Compound; System; Method; Remark; Result
gas-phase reaction Ir(iPr-amd)(CO)2 → Ir(iPr-amd)(CO) + CO; iPr-amd: N,N'-diisopropylacetamidinato; a collision-limit estimate on ωB97M-V//PBE0-D3(BJ); not checked against measurements; log10 of an upper bound on the high-pressure rate constant in s⁻¹ at 400 °C -2.2
the gas-phase reaction W(CO)5(PH3) → W(CO)4(PH3) + CO; -; a collision-limit estimate on r2SCAN-D4//PBE0-D3(BJ); not checked against measurements; "log10 of an upper bound on the high-pressure rate constant in s⁻¹ at 200 °C -4.1; log10 of an upper bound on the high-pressure rate constant in s⁻¹ at 300 °C -0.2; log10 of an upper bound on the high-pressure rate constant in s⁻¹ at 400 °C 2.6"
gas-phase reaction ScCl3(py) → ScCl3 + pyridine; py: pyridine; a collision-limit estimate on r2SCAN-D4//PBE0-D3(BJ); not checked against measurements; "log10 of an upper bound on the high-pressure rate constant in s⁻¹ at 200 °C -0.2; log10 of an upper bound on the high-pressure rate constant in s⁻¹ at 300 °C 3.0; log10 of an upper bound on the high-pressure rate constant in s⁻¹ at 400 °C 5.2"
gas-phase reaction Cr(CO)5(PH3) → Cr(CO)5 + PH3; -; a collision-limit estimate on CCSD(T)//PBE0-D3(BJ); "not checked against measurements; the program warned about an electronic state"; "log10 of an upper bound on the high-pressure rate constant in s⁻¹ at 200 °C 0.6; log10 of an upper bound on the high-pressure rate constant in s⁻¹ at 300 °C 3.6; log10 of an upper bound on the high-pressure rate constant in s⁻¹ at 400 °C 5.7"
the gas-phase reaction RuBr → Ru + Br; -; a collision-limit estimate on CCSD(T)//PBE0-D3(BJ); "not checked against measurements; spin-orbit coupling is treated only roughly; the program warned about an electronic state"; "log10 of an upper bound on the high-pressure rate constant in s⁻¹ at 200 °C -18.0; log10 of an upper bound on the high-pressure rate constant in s⁻¹ at 300 °C -12.3; log10 of an upper bound on the high-pressure rate constant in s⁻¹ at 400 °C -8.3"
gas-phase reaction GaH2Me → GaHMe + H; -; a collision-limit estimate on r2SCAN-D4//PBE0-D3(BJ); not checked against measurements; "log10 of an upper bound on the high-pressure rate constant in s⁻¹ at 200 °C -19.3; log10 of an upper bound on the high-pressure rate constant in s⁻¹ at 300 °C -13.0; log10 of an upper bound on the high-pressure rate constant in s⁻¹ at 400 °C -8.6"
the gas-phase reaction VI4 → VI3 + I; -; a collision-limit estimate on CCSD(T)//PBE0-D3(BJ); "not checked against measurements; the program warned about an electronic state"; "log10 of an upper bound on the high-pressure rate constant in s⁻¹ at 200 °C -3.0; log10 of an upper bound on the high-pressure rate constant in s⁻¹ at 300 °C 0.6; log10 of an upper bound on the high-pressure rate constant in s⁻¹ at 400 °C 3.1"
gas-phase reaction LaCp2(NiPr2) → LaCp2 + NiPr2; -; a collision-limit estimate on CCSD(T)//PBE0-D3(BJ); "not checked against measurements; a large T1 diagnostic"; "log10 of an upper bound on the high-pressure rate constant in s⁻¹ at 200 °C -18.6; log10 of an upper bound on the high-pressure rate constant in s⁻¹ at 300 °C -11.7; log10 of an upper bound on the high-pressure rate constant in s⁻¹ at 400 °C -6.8"